First-principles data

a shorted capacitor of polar (Pca21) Hf0.5Zr0.5O2 (001) between W(110) electrodes, 8 cation planes thick, ordered alloy, at -1% biaxial strain, bcc W strained to fit the film, abrupt single-domain model, polarization counted from cubic fluorite, at the interface that the polarization points toward by r²SCAN+rVV10 (remark: not checked against measurements) => Hf(film)–W(electrode) contacts per unit interface area 15.5 per nm², shortest Hf(film)–W(electrode) distance 2.85 Å, ⟨d⟩ of Hf(film)–W(electrode) contacts 3.29 Å
a shorted capacitor of polar (Pca21) HfO2 (001) between Si-ended WSi2(001) electrodes, 8 cation planes thick, tetragonal WSi2 strained to fit the film, abrupt single-domain model, polarization counted from cubic fluorite, at the interface that the polarization points toward by r²SCAN+rVV10 (remark: not checked against measurements; the film reconstructed here) => Hf(film)–W(electrode) contacts per unit interface area 7.6 per nm², shortest Hf(film)–W(electrode) distance 3.44 Å, ⟨d⟩ of Hf(film)–W(electrode) contacts 3.79 Å